Computed values

Formula  Symmetry  Functional  Result
spinel Sc2FeS4  -  r2SCAN  principal component of the electric field gradient at the sulfur site 3.55 ×10²¹ V/m²; sulfur electric field gradient (EFG) asymmetry parameter 0.18; modulus of the sulfur nuclear quadrupole coupling e²Qq/h 5.96 MHz; highest ν_NQR(S) 3.00 MHz
molybdenum dibromide dioxide (MoO2Br2)  Cc, #9  r2SCAN+rVV10  principal component of the electric field gradient at the molybdenum site 7.49 ×10²¹ V/m²; molybdenum electric field gradient (EFG) asymmetry parameter 0.89; modulus of the molybdenum nuclear quadrupole coupling e²Qq/h 3.98 MHz; highest ν_NQR(Mo) 1.07 MHz
Sc6CP2  P2_1/c, #14  r2SCAN  principal component of the electric field gradient at the carbon site -0.51 ×10²¹ V/m²; carbon electric field gradient (EFG) asymmetry parameter 0.62; principal component of the electric field gradient at the phosphorus site -2.48 ×10²¹ V/m²; phosphorus electric field gradient (EFG) asymmetry parameter 0.30
chromium metaphosphate (CrP3O9)  C2/c, #15  r2SCAN+U  principal component of the electric field gradient at the chromium site -1.11 ×10²¹ V/m²; chromium electric field gradient (EFG) asymmetry parameter 0.64; modulus of the chromium nuclear quadrupole coupling e²Qq/h 4.04 MHz; highest ν_NQR(Cr) 2.15 MHz